DFT results

LDA predicts that LaYAgZn (No. 99) has an average DOS within approximately ±0.4 eV of the Fermi level of 0.935 states/eV per atom.
r²SCAN+rVV10 gives a neutral Ca vacancy (VCa) in CaNiSi3 (No. 107) (25-atom supercell) an average DOS within approximately ±0.4 eV of the Fermi level of 0.299 states/eV per atom.
PBEsol predicts that the (110) WMo2Cr surface (No. 123) (t_film = 4.3 Å) has an electron work function of 4.61 eV.
r2SCAN gives the (110) Sc3TiIr4 surface (No. 123) (t_film = 10.9 Å) a surface energy per unit area of 2.01 J m-2.
r2SCAN gives neutral interstitial H (H_{i}) in FrLiPo (No. 129) (24-atom supercell) a net μ_spin per cell of 0.985 Bohr magnetons and a maximum site-projected spin moment of 0.384 Bohr magnetons.
HSE06 predicts that the (11-20) Al4P2AsSb surface (No. 156) (t_film = 8.0 Å) has a VBM depth below vacuum of 5.60 eV.
PBEsol predicts that a neutral C self-interstitial (C_{i}) in Ti5NbCN5 (No. 156) (48-atom supercell, elemental reference states) has a formation enthalpy of 7.30 eV.
r2SCAN gives Pt replacing Zn (PtZn) in stannite CZTS (sublattice concentration 1/4) a cell parameter a of 5.421 Å, a c of 10.81 Å, an average nearest-neighbor distance at the 4-coordinate dopant site of 2.349 Å and a volume change per atom of 0.175 %.
HLE17 gives the (11-20) surface of BeZnTe2 (P3m1) (8.2 Å film) a calculated smallest valence-to-conduction band gap at the same k-point of 3.072 eV.
HSE06 gives Heusler GdCu2In (remark: doubtful: it includes the strain energy of another functional's geometry) a formation energy per atom of -0.35 eV atom⁻¹.
HSE06 predicts that HgZnCdSSe2 (No. 1) has a mean interatomic distance between cadmium and its 4 nearest neighbouring atoms of 2.604 Å.
TM predicts that the (10-11) Hf5N4 surface (No. 166) (t_film = 11.0 Å) has an electron work function of 3.94 eV.
optB86b-vdW gives Pb replacing Ta (PbTa) in TaSi2 (tantalum disilicide) (No. 153) (sublattice concentration 1/9) an average DOS within approximately ±0.4 eV of the Fermi level of 0.321 states/eV per atom.
PBEsol gives Bi replacing Cu (BiCu) (site 1 of 2) in enargite-type Cu3SbS4 (sublattice concentration 1/12) an average DOS within approximately ±0.4 eV of the Fermi level of 0.342 states/eV per atom.
PBEsol predicts that MoWCrPdN (No. 47) has a calculated energy band gap of 0.00 eV.
MACE-MPA-0 (machine-learned potential) predicts that Ge2SeTe (No. 160) has a softest optical mode frequency at q = 0 (negative if unstable) of 68.18 cm⁻¹.